DFT results

PBEsol on HSE06 geometries run on film of ZrO2 on SiO2-covered Si(001), Si dangling bond (backed by two Si and one O) (charge 0; spin moment 1 μB; 0.5 Å into the Si from the Si/SiO2 interface at the channel's lower face; nearest its centre are Si at 0.0 Å, O at 1.6 Å and Si at 2.3 Å) in a stack (remark: atoms' shifts narrowly missed their lab check; one small model of the interface) finished: defect-induced initial-state ΔEB(Si 2p) for one atom at a distance of 3.8 Å from the defect center = 0.00 eV, initial-state contribution to the defect-induced Si 2p binding-energy shift ΔEB, averaged over 2 atoms at a distance of 3.9 Å from the defect center = 0.00 eV, defect-induced initial-state ΔEB(Si 2p) for one atom at a distance of 4.1 Å from the defect center = 0.00 eV, initial-state contribution to the defect-induced O 1s binding-energy shift ΔEB, averaged over 3 atoms at a distance of 4.2 Å from the defect center = 0.00 eV, defect-induced initial-state ΔEB(Si 2p) for one atom at a distance of 4.2 Å from the defect center = 0.01 eV, initial-state contribution to the defect-induced Si 2p binding-energy shift ΔEB, averaged over 2 atoms at a distance of 4.3 Å from the defect center = 0.01 eV
PBEsol on HSE06 geometries run on nitrided SiO2 on Si0.75Ge0.25(110) pseudomorphically strained to Si, Si dangling bond (backed by two Si and one Ge) (charge 0; spin moment 1 μB; 1.0 Å into the Si0.75Ge0.25 from the interface; nearest its centre are Si at 0.0 Å, Si at 2.3 Å and Si at 2.3 Å) in a stack (remark: atoms' shifts narrowly missed their lab check; one small model of the interface) finished: defect-induced initial-state ΔEB(Si 2p) for one atom at a distance of 3.7 Å from the defect center = 0.05 eV, defect-induced initial-state ΔEB(O 1s) for one atom at a distance of 3.7 Å from the defect center = -0.01 eV, initial-state contribution to the defect-induced Si 2p binding-energy shift ΔEB, averaged over 2 atoms at a distance of 3.8 Å from the defect center = -0.01 eV, initial-state contribution to the defect-induced Si 2p binding-energy shift ΔEB, averaged over 4 atoms at a distance of 3.9 Å from the defect center = -0.01 eV, defect-induced initial-state ΔEB(O 1s) for one atom at a distance of 4.1 Å from the defect center = -0.01 eV, defect-induced initial-state ΔEB(O 1s) for one atom at a distance of 4.2 Å from the defect center = -0.02 eV